PET-MAD-S 1.6+D3(BJ) (machine-learned potential) predicts that In2AlP3 [P3m1] (on the lattice of In2AlAs3) has a frequency of the lowest Γ-point optical mode (negative values denote imaginary frequencies) of 57.16 cm-1. GFN1-xTB (tight binding) predicts that C1 N3 Ti4 [C2/m] has a frequency of the lowest Γ-point optical mode (negative values denote imaginary frequencies) of 146.1 cm-1. GGA-PBEsol predicts that Ba1 Hf1 O6 Sn1 Sr1 [P4/mmm] has a frequency of the lowest Γ-point optical mode (negative values denote imaginary frequencies) of 48.55 cm-1. r²SCAN gives Ag1 Zn1 [P4/mmm] a frequency of the lowest Γ-point optical mode (negative values denote imaginary frequencies) of 152.2 cm-1. In the lab, SrTiO3 (Pm-3m) shows an electronic permittivity of 6.1 (from refractive index squared). DFT-LDA gives cubic perovskite SrTiO3 a frequency of the lowest Γ-point optical mode (negative values denote imaginary frequencies) of 22.36 cm-1 and a mean electronic dielectric constant ε_∞ of 6.319. r²SCAN predicts that Hg2 S1 Se1 [P-4m2] has a frequency of the lowest Γ-point optical mode (negative values denote imaginary frequencies) of 14.21 cm-1. PET-MAD-S 1.6 (machine-learned potential) gives Cd2 Se1 Te1 [P3m1] (-0.5% biaxial strain parallel to (11-20)) a frequency of the lowest Γ-point optical mode (negative values denote imaginary frequencies) of 27.94 cm-1. GGA-PBEsol gives Cl1 N1 Sr2 [R-3m] (+2% biaxial strain parallel to (0001)) a frequency of the lowest Γ-point optical mode (negative values denote imaginary frequencies) of 104.7 cm-1, a mean electronic dielectric constant ε_∞ of 4.820 and a polarization-averaged long-wavelength refractive index of 2.195. PET-OMat-S (machine-learned potential) predicts that Al1 As3 Fe2 O9 [Cmmm] (remark: doubtful: it relaxed to a cell whose proportions differ from the given one's by over 8%) has a frequency of the lowest Γ-point optical mode (negative values denote imaginary frequencies) of -301.9 cm-1. MACE-MPA-0 (machine-learned potential) gives FeCo5Pd2 [P3m1] a frequency of the lowest Γ-point optical mode (negative values denote imaginary frequencies) of 41.34 cm-1. GGA-PBEsol gives Sc2InAlN4 [P4/mmm] (remark: doubtful) a frequency of the lowest Γ-point optical mode (negative values denote imaginary frequencies) of -59.60 cm-1, a mean electronic dielectric constant ε_∞ of 10.43 and a polarization-averaged long-wavelength refractive index of 3.230. GGA-PBEsol gives Au1 Hf2 [I4/mmm] a frequency of the lowest Γ-point optical mode (negative values denote imaginary frequencies) of 84.79 cm-1. GGA-PBEsol gives F12 Ga1 Rb4 V1 [P-3m1] (-3% axial strain in the [0001] direction) a frequency of the lowest Γ-point optical mode (negative values denote imaginary frequencies) of 41.50 cm-1. GGA-PBEsol gives Al2 Pt1 Rh1 [C2/m] a frequency of the lowest Γ-point optical mode (negative values denote imaginary frequencies) of 115.0 cm-1. SevenNet-l3i5 (machine-learned potential) gives Al1 Ga1 In1 Sc1 Se6 [R3] a frequency of the lowest Γ-point optical mode (negative values denote imaginary frequencies) of 43.79 cm-1. GGA-PBE predicts that ZrGa2-type TiAl2 (+1% axial strain in the [010] direction) has a frequency of the lowest Γ-point optical mode (negative values denote imaginary frequencies) of 209.5 cm-1.